HSE06 on r2SCAN geometries run on melt-quenched amorphous InGaZnO4 (quench rate 270 K/ps), Ga atom (bonded to 4 O at 1.77 to 1.92 Å), defect-free, melt-quenched sample 5 (remark: such values missed their lab check; a learned potential made the glass) finished: quadrupole coupling C_Q of ⁷¹Ga = 29.5 MHz